Calculated properties

Crystal	Symmetry	Theory	Result
L12 Pd3Au	No. 221	PBEsol	ρ 14.18 g/cm3; average nearest-neighbor distance 2.775 Å; length of lattice vector a 3.925 Å; average distance from the Pd site to its 12 nearest neighbors 2.775 Å
Ta2P	I4/mcm	r²SCAN	ρ 14.09 g/cm3; average nearest-neighbor distance 2.577 Å; length of lattice vector a 5.975 Å; length of lattice vector c 5.190 Å; average distance from the P site to its 10 nearest neighbors 2.581 Å
monoclinic Pb2HgS2Br2	No. 12	rev-vdW-DF2	ρ 6.583 g/cm3; average nearest-neighbor distance 2.764 Å; length of lattice vector a 14.16 Å; cell parameter along the b axis 4.256 Å; length of lattice vector c 8.686 Å; interaxial angle β in the conventional cell 126.1 degrees
orthorhombic intermetallic CaPtAl2	No. 63	PBEsol	ρ 6.183 g/cm3; average nearest-neighbor distance 2.625 Å; length of lattice vector a 4.181 Å; cell parameter along the b axis 10.31 Å; length of lattice vector c 7.205 Å; average distance from the Ca site to its 15 nearest neighbors 3.298 Å